First-principles data

1. Zr₂Pt₃Se₁₀ (space group P-3m1, no. 164), neutral Pt vacancy (site 2 of 2), 45-atom cell: r2SCAN+D3(BJ) mean radial displacement of the defect's first coordination shell (positive outward) -0.154 Å, largest displacement magnitude among host-lattice atoms 0.506 Å